First-principles data

PBEsol predicts that the band of the skeletal bend at N bonded to two C and Hf (mixed with the skeletal bend at Hf bonded to two N and two O; 2 modes per cell) at the reacting site after the step O-H* + O-Hf(NEtMe)3* → (O)2Hf(NEtMe)2* + HNEtMe (earlier: Hf(NEtMe)4 binds at O-H and loses NEtMe as HNEtMe) on amorphous SiO2 with 4.1 OH per nm² (1.5 nm² cell) (remark: not checked against measurements; one small patch, and a learned potential made the glass; the product may have lower forms) has an infrared band strength per cell for out-of-plane polarisation of 4.8 km/mol.
PBEsol gives the band of the bend of GeH bonded to Ge and two Si (4 modes per cell) at the reacting site before the step H* + H* → H2(g) (at the two atoms of one dimer (Ge-H and Ge-H)) on 2×1 Si(001) surface (clean except at the reaction site) (A_cell = 2.4 nm²) (remark: not checked against measurements; rough, from few k-points) an IR intensity per cell summed over both in-plane directions of 1400 km/mol.
r2SCAN+rVV10 gives the band of the N-H stretch of NH bonded to two Si (6 modes per cell) on β-Si3N4(10-10) functionalized with NH2 at 4.5/nm² and NH at 4.5/nm² (A_cell = 1.3 nm²) (remark: not checked against measurements) an infrared band strength per cell for out-of-plane polarisation of 22 km/mol.